Simulation summary

Na6ZnCl8 [No. 225] by hybrid DFT (HSE06) -> theoretical band gap 5.89 eV
TlCdBr2F [P21/m] by hybrid DFT (HSE06) -> theoretical band gap 4.22 eV
Cr2Ti2O7 [C2/m] by r2SCAN+U -> theoretical band gap 2.53 eV
K3Ag2NiBr9 [No. 11] by hybrid DFT (HSE06) -> theoretical band gap 0.00 eV